DFT results

Crystal	Symmetry	Case	Functional	Remark	Result
Li2MnBr4	Cmmm	Cd substituting for Li, 1 in 8	r2SCAN+rVV10	doubtful	net spin moment of the cell 19 μB
orthorhombic BaTa6O16	Amm2, orthorhombic	tantalum-site ruthenium (site 4 of 4), Ru doping level: 16.7%	PBEsol	doubtful: the moment doesn't fit the electron count, so bands are partly filled on this k-mesh	net spin moment of the cell 1.4 μB; largest spin moment on one atom 0.686 μB
BeCd3Te4	I-42m	Ga substituting for Cd (site 1 of 2), 1 in 15	PBEsol	doubtful	net spin moment of the cell 0.249 μB; largest spin moment on one atom 0.055 μB
cubic Rb2ReCl6	Fm-3m, cubic	neutral chlorine monovacancy, supercell size: 36 atoms	PBEsol	not the ground state; doubtful: the moment doesn't fit the electron count, so bands are partly filled on this k-mesh	net spin moment of the cell 12.87 μB; largest spin moment on one atom 2.382 μB
rhombohedral Cu2Cr3AsS8	R-3m, rhombohedral	neutral hydrogen interstitial, supercell size: 28 atoms	HSE06	-	net spin moment of the cell 16.8 μB; largest spin moment on one atom 2.902 μB
rhombohedral ScBi2InO6	R3, rhombohedral	bismuth-site tin (site 2 of 2), site fraction 1/8	LDA	-	net spin moment of the cell 1 μB; largest spin moment on one atom 0.508 μB
LiFeSiO4	Pc	Na substituting for Li, 1 in 4	r2SCAN	-	net spin moment of the cell 20 μB; largest spin moment on one atom 3.889 μB
orthorhombic Ag3AsS4 (silver thioarsenate)	Pmn21, orthorhombic	sulfur-site bromine (site 1 of 3), site fraction 1/16	r2SCAN+D4	-	net spin moment of the cell 1 μB; largest spin moment on one atom 0.147 μB
orthorhombic Ca2MnSe3	Cmcm, orthorhombic	manganese-site copper, site fraction 1/6	PBEsol	-	net spin moment of the cell 24 μB; largest spin moment on one atom 3.985 μB
CrI3	P-31m	neutral Cr vacancy, 24-atom cell	optB88-vdW	-	net spin moment of the cell 12 μB; largest spin moment on one atom 2.951 μB
cubic Ba4O3	P-43m, cubic	oxygen-site phosphorus, site fraction 1/12	HSE06	doubtful: the k-mesh, or the interpolation on it, may be too coarse	net spin moment of the cell 0.250 μB; largest spin moment on one atom 0.010 μB
MgMnCr4Se8	I-4m2	Co substituting for Cr, 1 in 8	LDA	doubtful	net spin moment of the cell 25 μB; largest spin moment on one atom 4.533 μB